| crystal | space group | case | method | remark | emission width at 0 K (hole capture at charge +3) [eV] |
|---|---|---|---|---|---|
| monoclinic HfO2 | P2_1/c | C substitutional on O, 3-coordinate O site, mean O–Hf bond length 2.08 Å, spin-only moments 0 μB (charge +4) and 1 μB (charge +3), charge +3 in a higher-lying local minimum | DD-r²SCAN | it has rearranged away from the named sites; the host also self-traps holes; such values missed their lab check | 0.65 |